| Crystal | Space group | Theory | Result |
|---|---|---|---|
| TcW7AgBa23O48 | F-43m | HSEsol | calculated band gap with SOC 1.82 eV; mass density 6.75 g cm⁻³; energy relative to competing phases 108 meV per atom |
| PtAsP | P213 | DFT-r2SCAN | mass density 9.90 g cm⁻³; energy relative to competing phases 17 meV per atom; atomization energy per atom 4.65 eV/atom |
| AgCu2Se2 | P-421m | DFT-r2SCAN | mass density 6.90 g cm⁻³; energy relative to competing phases 18 meV per atom; atomization energy per atom 3.30 eV/atom; N(E_F) 0.81 per eV per atom |
| Nb4CuNa3O12 | P-1 | DFT-r2SCAN | mass density 4.58 g cm⁻³; energy relative to competing phases 29 meV per atom; atomization energy per atom 5.92 eV/atom |
| Al4CuLi3Si8O24 | P2 | DFT-HSE06 | calculated band-gap energy 4.55 eV |
| PdCs2Sb2 | Cmcm | DFT-HSE06 | calculated min. direct gap 1.47 eV; calculated band gap with SOC 1.25 eV |
| ZnCoVO4 | Imma | r2SCAN+U | magnetic moment per atom 0.00 μB/atom |
| Bi7Se11 | R-3m | optB88-vdW | average volume per atom 29.6 Å³ per atom |